Computed values

* BaGa₂PdPt (P4/nmm): r²SCAN ρλ product along the least favorable axis 46.4 ×10⁻¹⁶ Ω m²
* I₆KPu (R-3): HSE calculated Eg 0.54 eV